crystal & symmetry & system & measured & method & low-frequency dielectric constant \\
\hline
GaAlN2 & P-4m2 & - & - & DFT (PBEsol) & 9.4 \\
zirconium(IV) oxide & Pca2_1, #29 & +2% (100) biaxial strain & unstrained ZrO2 (phase not stated): static permittivity 25 & DFT (PBE) & 33.0 \\
zinc-blende GaP & F-43m & - & static permittivity 11.1 (zincblende, 300 K) & PBE+D3(BJ) & 12.5 \\
rock salt lithium bromide & Fm-3m, #225 & strained +5.4% in shear between [001] and [110] & unstrained LiBr (Fm-3m): static permittivity 13.2 (single crystal, 293 K, at 1 kHz) & DFT (r2SCAN) & 14.4 \\